Simulation summary

DFT (r2SCAN) predicts that non-crystalline (La₂O₃)₀.₈₀₂(Al₂O₃)₀.₀₈₅(SiO₂)₀.₁₁₃ (remark: a learned potential made the glass) has a dielectric constant κ (static) of 23.0.
r2SCAN with HSE06's shift gives non-crystalline (TiO₂)₀.₆₀₁(Ta₂O₅)₀.₂₆₆(La₂O₃)₀.₁₃₃ (remark: a learned potential made the glass) a calculated Tauc-plot optical bandgap of 4.35 eV and a refractive index at 633 nm of 2.205.
r2SCAN+rVV10 predicts that amorphous Zr33Hf26Al23Ta18 oxide (remark: a learned potential made the glass) has a density (d) of 6.726 g/cm³, a Young's modulus E of 133 GPa, an average cation coordination of 5.90, an average bond length of 2.040 Å and a formation energy per atom (E_form) of -3.45 eV/atom.
r2SCAN with HSE06's shift predicts that amorphous Si14Sb6Te80 (remark: a learned potential made the glass) has a refractive index at 1550 nm of 4.145.
r2SCAN with HSE06's shift predicts that amorphous Ca50Al28Si22 oxide (remark: a learned potential made the glass) has a calculated Tauc-plot optical bandgap of 5.59 eV and a refractive index at 633 nm of 1.679.
DFT (r2SCAN) predicts that amorphous Ta40Zr30Hf18Ti12 oxide (remark: a learned potential made the glass) has a dielectric constant κ (static) of 20.0.
r2SCAN+rVV10 predicts that non-crystalline Ga₁₅Si₁₃Te₇₂ (remark: a learned potential made the glass) has a density (d) of 5.060 g/cm³, a Young's modulus E of 21.6 GPa, an average CN of 2.78, an average bond length of 2.645 Å and a formation energy per atom (E_form) of -0.0787 eV/atom.
r2SCAN with HSE06's shift predicts that non-crystalline (ZnO)₀.₅₈(In₂O₃)₀.₁₃₆(Ga₂O₃)₀.₀₉₉(SnO₂)₀.₁₈₅ (remark: a learned potential made the glass) has a refractive index at 633 nm of 2.065.
r2SCAN with HSE06's shift predicts that non-crystalline Si₀.₆₅B₀.₂Mg₀.₁₅O₁.₀₂₆N₀.₄₈₃ (remark: a learned potential made the glass) has a calculated Tauc-plot optical bandgap of 5.54 eV and a refractive index at 633 nm of 1.676.
r2SCAN+rVV10 predicts that amorphous Al88Y12 oxide (remark: a learned potential made the glass) has a density (d) of 3.406 g/cm³, a Young's modulus E of 142 GPa, an average cation coordination of 4.79, an average bond length of 1.893 Å and a formation energy per atom (E_form) of -3.31 eV/atom.
a learned potential predicts that non-crystalline (SiO₂)₀.₈₁(Al₂O₃)₀.₁₄₉(Y₂O₃)₀.₀₄₂ has a mass per unit volume of 2.503 g/cm³, a total atom concentration of 69.61 atoms/nm³ and a mean coordination of the cations of 4.196.
r2SCAN with HSE06's shift gives non-crystalline (SiO₂)₀.₆₂₁(B₂O₃)₀.₂₂₁(Al₂O₃)₀.₁₅₉ (remark: a learned potential made the glass) a calculated Tauc-plot optical bandgap of 7.13 eV and a refractive index at 633 nm of 1.499.